DFT-r2SCAN predicts that cadmium mercury tetrathiocyanate (space group No. 23) has an E_form of 0.19 eV atom⁻¹.
DFT-r2SCAN predicts that Na2GeS2 (space group P21/m) has an E_form of -0.98 eV atom⁻¹.
DFT-PBE predicts that Li2PbO2 (space group Fdd2) has an E_form of -1.43 eV atom⁻¹.
r²SCAN+rVV10 predicts that InGeSbSe4 (space group No. 160) has an E_form of -0.39 eV atom⁻¹.
DFT-r2SCAN predicts that Tl2PdLi (space group No. 123) has an E_form of -0.23 eV atom⁻¹.
r²SCAN+rVV10 predicts that Al2CdTe4 (space group No. 121) has an E_form of -0.54 eV atom⁻¹.
DFT-r2SCAN predicts that BiLiS2 (space group No. 62) has an E_form of -0.84 eV atom⁻¹.
r²SCAN+D3 predicts that OsSr2H6 (space group No. 225) has an E_form of -0.71 eV atom⁻¹.
r²SCAN+D4 gives Li3Ge4Br11 (space group No. 12) an E_form of -0.94 eV atom⁻¹.
DFT-r2SCAN predicts that TiPb3O6 (space group No. 146) has an E_form of -1.77 eV atom⁻¹.
DFT-r2SCAN predicts that HfTiN2 (space group I41/amd) has an E_form of -1.89 eV atom⁻¹.
r²SCAN+rVV10 gives OsTh (space group No. 221) an E_form of -0.09 eV atom⁻¹.
r²SCAN+rVV10 gives SrSbH (space group P21/m) an E_form of -0.68 eV atom⁻¹.
DFT-r2SCAN predicts that CaTl5PbH (space group P4/nmm) has an E_form of -0.20 eV atom⁻¹.
DFT-HSE06 predicts that Sn2SeS (space group No. 26) has an E_form of -0.43 eV atom⁻¹.
DFT-r2SCAN predicts that W3SiP2 (space group P-62m) has an E_form of -0.32 eV atom⁻¹.